Crystal, Symmetry, Case, Functional, Remark, Heat of formation [eV atom⁻¹], measured
Ga2NiY, #63, -, MACE-MPA-0 (machine-learned potential), -, -0.67, -
Al4AgCu3Pt2Rh2Ti4, #121, -, r2SCAN-L, doubtful: it includes the strain energy of another functional's geometry, -0.61, -
trigonal silver fulminate (AgNCO), -, -, rSCAN, doubtful: it includes the strain energy of another functional's geometry, 0.31, -
Ni3Co, #123, -, r²SCAN, doubtful: it includes the strain energy of another functional's geometry, -0.01, -
ZrHfSi2, #123, -, optB88-vdW, doubtful: it includes the strain energy of another functional's geometry, -0.62, -
Cu3CaSiGe3O12, #148, -, GGA-PBEsol, -, -1.65, -
CaRu2C2, I4/mmm, -, PET-OMat-S (machine-learned potential), -, 0.08, -
KO3I, #11, -, WC, doubtful: it includes the strain energy of another functional's geometry, -1.00, "formation enthalpy -508.2 kJ/mol (monoclinic, 298 K)"
Ag2Ta5Hf, #115, -, r²SCAN, -, 0.23, -
MnGeSe4, #10, "2D sheet, thickness 1 layer", rVV10, -, -0.18, -
HgCdTe2, #31, -, r²SCAN, -, -0.35, -
Al5Co2Ru3, #10, -, HSE, doubtful: it includes the strain energy of another functional's geometry, -0.71, -
Cu8Ba4Te5Se3, #6, -, r²SCAN, doubtful: it includes the strain energy of another functional's geometry, -0.93, -
In4AgAu, #123, -, HSE, doubtful: it includes the strain energy of another functional's geometry, -0.15, -
Cu7Au3, #12, -, r²SCAN, -, -0.04, -
Sc2Ca2Sb2P, #139, -, SG4, doubtful: it includes the strain energy of another functional's geometry, -1.05, -